First-principles data

[PET-OMat-S (machine-learned potential)] Ti₃Zr₂ (space group R3̄m, #166): V/N = 19.4 Å³/atom